amorphous InGaZnO4, O atom (bonded to 3 In; 3.11 Å from the defect) (the lower in shift of 2 such) at an O vacancy holding one H (charge -1; as H on metal; the missing O was bonded to 1 In, 1 Ga and 1 Zn; nearest metals In at 1.5 Å, Ga at 1.6 Å, Ga at 2.6 Å, Ga at 3.5 Å and Ga at 3.6 Å) | r²SCAN (remark: not checked against measurements; a learned potential made the glass; the structure isn't a minimum in HSE06; metals trap two of the electrons, and in HSE06 such forms are almost never as stable as charge +1; without the cell's charged background, about 0.2 eV higher per unit of positive charge; with the core hole its sign may differ) | initial-state ΔBE(O 1s) vs. the O mean in the defect-free film -0.59 eV | initial-state ΔBE(O 1s) vs. the same atom without the defect -0.21 eV
amorphous oxide with a metal composition of In:Ga:Zn = 3:1:1, O atom (bonded to 2 In and 1 Ga; 2.47 Å from the defect) at interstitial H (charge +1; as a hydroxyl; nearest metals Ga at 2.6 Å, In at 2.6 Å, In at 2.6 Å, In at 3.0 Å and Zn at 3.2 Å) | r²SCAN (remark: not checked against measurements; a learned potential made the glass; without the cell's charged background, about 0.2 eV higher per unit of positive charge; with the core hole its sign may differ) | initial-state ΔBE(O 1s) vs. the O mean in the defect-free film 0.37 eV | initial-state ΔBE(O 1s) vs. the same atom without the defect 0.08 eV